* H at the coincidence interface of Ru(0001) with O-terminated α-quartz SiO2(0001), one solute atom per 0.82 nm², matched at 13:4 surface cells, rotated by 13.9°, SiO2 strained by -0.9% and -0.9%: r2SCAN (remark: not checked against measurements; an idealized interface, with no sites tried inside the SiO2; the fracture surfaces are metastable; the bare oxygen-rich face may have a lower form) energy to move a solute from an interstitial site in bulk Ru to the Ru fracture surface (negative if bound) -0.95 eV